Relaxed structures from a DFT study of these cases:
- (benzene)(1,3-cyclohexadiene)ruthenium adsorbed on bare C54-TiSi2(001)
- the reaction Ru(C6H6)(chd) → C12H13Ru* + H* (by C-H scission; Ru(C6H6)(chd) = (benzene)(1,3-cyclohexadiene)ruthenium) on bare C54-TiSi2(001)
- the reaction Ru(C6H6)(chd) → Ru(C6H6)* + chd* (Ru(C6H6)(chd) = (benzene)(1,3-cyclohexadiene)ruthenium) on bare C54-TiSi2(001)

They can include metastable forms and reference structures, such as a clean host or a free molecule. Learned potentials proposed many of the starting structures, and made any amorphous part.

A slab (C12H14RuSi64Ti32), relaxed in r2SCAN+rVV10 with the first 48 atoms held:
123
Lattice="12.5473 0 0 -1.763 12.492 0 0 0 27.5" pbc="T T F"
Si 4.962 0.254 6
Ti 2.242 0.781 6
Si 12.07 1.307 6
Si 9.447 1.816 6
Ti 6.727 2.342 6
Si 4.008 2.869 6
Si 1.384 3.377 6
Ti 11.212 3.904 6
Si 8.493 4.43 6
Si 5.869 4.939 6
Ti 3.15 5.465 6
Si 0.43 5.992 6
Si 10.354 6.5 6
Ti 7.634 7.027 6
Si 4.915 7.553 6
Si 2.292 8.062 6
Ti -0.428 8.588 6
Si 9.4 9.115 6
Si 6.776 9.623 6
Ti 4.057 10.15 6
Si 1.338 10.676 6
Si -1.286 11.184 6
Ti 8.542 11.711 6
Si 5.822 12.238 6
Ti 0 0 8.127
Si 9.828 0.527 8.127
Si 7.204 1.035 8.127
Ti 4.485 1.562 8.127
Si 1.765 2.088 8.127
Si 11.689 2.596 8.127
Ti 8.97 3.123 8.127
Si 6.25 3.65 8.127
Si 3.627 4.158 8.127
Ti 0.907 4.684 8.127
Si 10.735 5.211 8.127
Si 8.112 5.719 8.127
Ti 5.392 6.246 8.127
Si 2.673 6.773 8.127
Si 0.049 7.281 8.127
Ti 9.877 7.808 8.127
Si 7.158 8.334 8.127
Si 4.534 8.842 8.127
Ti 1.815 9.369 8.127
Si -0.905 9.896 8.127
Si 9.019 10.404 8.127
Ti 6.299 10.931 8.127
Si 3.58 11.457 8.127
Si 0.956 11.965 8.127
Si 3.559 0.531 10.248
Si 0.925 1.023 10.237
Si 5.409 2.599 10.239
Si 4.463 5.211 10.248
Si 9.858 11.47 10.247
Ti 10.757 1.568 10.321
Si 8.035 2.12 10.314
Ti 2.685 3.121 10.262
Si -0.023 3.692 10.251
Si 9.891 4.147 10.323
Ti 7.185 4.679 10.282
Si 1.847 5.717 10.266
Si 8.953 6.774 10.285
Si 6.317 7.245 10.281
Ti 3.605 7.819 10.316
Si 0.905 8.304 10.255
Si 10.797 8.808 10.273
Ti 8.078 9.38 10.295
Si 5.372 9.899 10.272
Si 2.744 10.406 10.252
Ti 0.029 10.929 10.299
Si 7.199 11.989 10.286
Ti 4.494 12.49 10.302
Ti -0.866 6.248 10.399
Si 5.714 1.433 12.34
Ti 0.512 2.359 12.31
Si 2.153 4.464 12.338
Si 0.439 9.439 12.336
Ti 10.329 10.144 12.345
Si 11.342 0.141 12.358
Ti 8.57 0.871 12.442
Si 3.167 1.735 12.36
Ti 4.843 3.872 12.371
Ti 9.307 5.428 12.448
Si 6.634 5.996 12.403
Si 4.132 6.373 12.361
Ti 1.463 7.062 12.432
Si 8.619 8.047 12.378
Ti 5.855 8.559 12.381
Si 3.05 9.275 12.385
Si 7.619 10.803 12.412
Si 5.047 11.062 12.392
Ti 2.262 11.731 12.361
Si -0.441 12.364 12.38
Si 10.448 3.003 12.47
Si 7.487 3.391 12.462
Si -0.331 4.847 12.565
Si 11.103 7.582 12.581
Ru 8.917 2.939 14.208
C 11.021 6.681 14.341
C -0.445 5.617 14.394
H 10.031 6.168 14.441
H 1.724 5.515 14.787
C 0.867 6.185 14.784
H -0.115 9.271 14.917
H 11.832 4.762 15.029
C 1.043 7.475 15.171
H 2.047 7.818 15.403
H 7.518 0.543 15.457
C 11.102 7.659 15.521
H 10.287 8.389 15.47
H 10.023 0.474 15.605
C -0.093 8.375 15.551
C 8.077 1.448 15.67
C 9.496 1.407 15.762
H 6.317 2.703 15.775
C 7.395 2.668 15.881
C 10.214 2.584 16.081
H 11.294 2.552 16.146
C 8.119 3.851 16.149
C 9.531 3.805 16.262
H 7.595 4.79 16.268
H 10.084 4.706 16.491
H 10.971 7.099 16.458
H 0.106 8.748 16.563

A slab (C12H14RuSi64Ti32, net moment 2.1 μB), relaxed in r2SCAN+rVV10 with the first 48 atoms held:
123
Lattice="12.5473 0 0 -1.763 12.492 0 0 0 27.5" pbc="T T F"
Si 4.962 0.254 6
Ti 2.242 0.781 6
Si 12.07 1.307 6
Si 9.447 1.816 6
Ti 6.727 2.342 6
Si 4.008 2.869 6
Si 1.384 3.377 6
Ti 11.212 3.904 6
Si 8.493 4.43 6
Si 5.869 4.939 6
Ti 3.15 5.465 6
Si 0.43 5.992 6
Si 10.354 6.5 6
Ti 7.634 7.027 6
Si 4.915 7.553 6
Si 2.292 8.062 6
Ti -0.428 8.588 6
Si 9.4 9.115 6
Si 6.776 9.623 6
Ti 4.057 10.15 6
Si 1.338 10.676 6
Si -1.286 11.184 6
Ti 8.542 11.711 6
Si 5.822 12.238 6
Ti 0 0 8.127
Si 9.828 0.527 8.127
Si 7.204 1.035 8.127
Ti 4.485 1.562 8.127
Si 1.765 2.088 8.127
Si 11.689 2.596 8.127
Ti 8.97 3.123 8.127
Si 6.25 3.65 8.127
Si 3.627 4.158 8.127
Ti 0.907 4.684 8.127
Si 10.735 5.211 8.127
Si 8.112 5.719 8.127
Ti 5.392 6.246 8.127
Si 2.673 6.773 8.127
Si 0.049 7.281 8.127
Ti 9.877 7.808 8.127
Si 7.158 8.334 8.127
Si 4.534 8.842 8.127
Ti 1.814 9.369 8.127
Si -0.905 9.896 8.127
Si 9.019 10.404 8.127
Ti 6.299 10.93 8.127
Si 3.58 11.457 8.127
Si 0.956 11.965 8.127
Si 3.557 0.535 10.248
Si 0.922 1.026 10.235
Si 5.408 2.6 10.238
Si -0.024 3.691 10.25
Si 4.465 5.207 10.245
Si 9.858 11.469 10.246
Ti 6.256 -0.001 10.3
Ti 10.756 1.567 10.32
Si 8.035 2.12 10.314
Ti 2.684 3.121 10.257
Si 9.892 4.147 10.323
Ti 7.185 4.679 10.282
Si 1.848 5.714 10.268
Si 8.953 6.774 10.286
Si 6.317 7.245 10.28
Ti 3.606 7.819 10.319
Si 0.908 8.304 10.255
Si 10.796 8.808 10.273
Ti 8.078 9.379 10.293
Si 5.372 9.901 10.272
Si 2.741 10.408 10.253
Ti 0.028 10.929 10.299
Si 7.199 11.989 10.286
Ti -0.865 6.247 10.398
Si 5.71 1.434 12.337
Ti 0.507 2.359 12.311
Si 2.153 4.453 12.341
Si 0.438 9.435 12.336
Ti 10.332 10.145 12.344
Si 11.339 0.139 12.356
Ti 8.569 0.87 12.442
Si 3.16 1.748 12.365
Ti 4.845 3.87 12.37
Ti 9.307 5.427 12.448
Si 6.634 6.001 12.403
Si 4.134 6.36 12.358
Ti 1.465 7.059 12.428
Si 8.622 8.047 12.377
Ti 5.85 8.56 12.374
Si 3.047 9.285 12.389
Si 7.617 10.801 12.41
Si 5.041 11.062 12.394
Ti 2.256 11.735 12.357
Si -0.439 12.372 12.374
Si 10.446 3.004 12.469
Si 7.487 3.388 12.46
Si -0.331 4.846 12.565
Si 11.107 7.581 12.581
Ru 8.916 2.936 14.207
C 11.029 6.684 14.342
C -0.442 5.614 14.393
H 10.037 6.177 14.445
H 1.727 5.499 14.783
C 0.875 6.175 14.777
H -0.092 9.268 14.911
H 11.831 4.762 15.032
C 1.06 7.465 15.16
H 2.066 7.803 15.389
H 7.531 0.531 15.456
C 11.12 7.662 15.521
C -0.071 8.372 15.544
H 10.309 8.396 15.473
H 10.035 0.478 15.606
C 8.083 1.44 15.669
C 9.503 1.408 15.763
H 6.316 2.684 15.771
C 7.393 2.655 15.879
C 10.212 2.59 16.082
H 11.293 2.565 16.148
C 8.11 3.843 16.147
C 9.522 3.806 16.262
H 7.579 4.779 16.265
H 10.069 4.712 16.49
H 10.991 7.104 16.458
H 0.134 8.742 16.556

A slab (C12H14RuSi64Ti32), relaxed in r2SCAN+rVV10 with the first 48 atoms held:
123
Lattice="12.5473 0 0 -1.763 12.492 0 0 0 27.5" pbc="T T F"
Si 4.962 0.254 6
Ti 2.242 0.781 6
Si 12.07 1.307 6
Si 9.447 1.816 6
Ti 6.727 2.342 6
Si 4.008 2.869 6
Si 1.384 3.377 6
Ti 11.212 3.904 6
Si 8.493 4.43 6
Si 5.869 4.939 6
Ti 3.15 5.465 6
Si 0.43 5.992 6
Si 10.354 6.5 6
Ti 7.634 7.027 6
Si 4.915 7.553 6
Si 2.292 8.062 6
Ti -0.428 8.588 6
Si 9.4 9.115 6
Si 6.776 9.623 6
Ti 4.057 10.15 6
Si 1.338 10.676 6
Si -1.286 11.184 6
Ti 8.542 11.711 6
Si 5.822 12.238 6
Ti 0 0 8.127
Si 9.828 0.527 8.127
Si 7.204 1.035 8.127
Ti 4.485 1.562 8.127
Si 1.765 2.088 8.127
Si 11.689 2.596 8.127
Ti 8.97 3.123 8.127
Si 6.25 3.65 8.127
Si 3.627 4.158 8.127
Ti 0.907 4.684 8.127
Si 10.735 5.211 8.127
Si 8.112 5.719 8.127
Ti 5.392 6.246 8.127
Si 2.673 6.773 8.127
Si 0.049 7.281 8.127
Ti 9.877 7.808 8.127
Si 7.158 8.334 8.127
Si 4.534 8.842 8.127
Ti 1.815 9.369 8.127
Si -0.905 9.896 8.127
Si 9.019 10.404 8.127
Ti 6.299 10.931 8.127
Si 3.58 11.457 8.127
Si 0.956 11.965 8.127
Si 0.921 1.032 10.239
Si 8.063 2.073 10.245
Si 0.91 8.314 10.233
Ti 8.096 9.365 10.236
Si 9.861 11.425 10.243
Si 3.588 0.518 10.334
Ti 10.762 1.554 10.338
Si 5.416 2.55 10.309
Si -0.05 3.693 10.261
Si 9.88 4.188 10.253
Ti 7.203 4.695 10.323
Si 4.502 5.178 10.283
Si 1.842 5.698 10.28
Ti 11.659 6.245 10.273
Si 8.925 6.817 10.274
Si 6.308 7.302 10.266
Ti 3.599 7.812 10.284
Si 10.818 8.811 10.264
Si 5.355 9.92 10.28
Si 2.719 10.448 10.301
Ti 0.005 10.919 10.316
Si 7.242 11.91 10.285
Ti 4.533 12.478 10.273
Ti 2.678 3.143 10.367
Ti 0.323 2.318 12.325
Si 4.012 6.352 12.349
Si 0.555 9.437 12.308
Si 11.26 0.034 12.38
Ti 8.639 0.777 12.369
Si 3.019 1.692 12.417
Si 10.256 3.105 12.396
Si 7.747 3.204 12.356
Si -0.312 4.937 12.403
Ti 9.353 5.514 12.37
Si 6.595 6.147 12.384
Ti 1.402 7.038 12.368
Si 11.147 7.552 12.386
Si 8.493 8.146 12.428
Ti 5.798 8.609 12.413
Si 3.13 9.229 12.368
Ti 10.372 10.107 12.367
Si 5.118 11.188 12.385
Si -0.553 12.389 12.351
Si 5.969 1.275 12.458
Ti 4.956 3.807 12.478
Si 7.681 10.55 12.455
Si 2.179 4.497 12.621
Ti 2.273 11.753 12.595
Ru 4.48 1.708 14.113
H 4.609 4.626 14.197
C 2.531 4.128 14.503
C 4.019 3.784 14.712
H 1.941 3.229 14.752
H 2.259 10.169 14.83
C 1.891 11.183 14.935
H -0.158 10.564 15.002
H 1.011 5.493 15.248
H 2.651 6.164 15.199
C 0.531 11.388 15.166
C 2.833 12.257 15.22
H 3.872 11.96 15.322
C 2.068 5.257 15.423
C 1.822 0.094 15.714
H 0.758 0.25 15.848
C 4.122 0.847 16.077
C 4.476 3.969 16.111
C 2.735 1.022 16.209
H 5.521 3.744 16.315
H 4.788 1.357 16.767
H 2.383 1.869 16.788
C 2.291 4.879 16.889
C 3.693 4.396 17.113
H 1.555 4.117 17.181
H 2.094 5.739 17.537
H 4.095 4.451 18.119
